According to PBE, BaSrCu2O4 in Amm2 (+1.6% uniaxial strain along [100], other dimensions held) has a theoretical band-gap energy of 0.00 eV.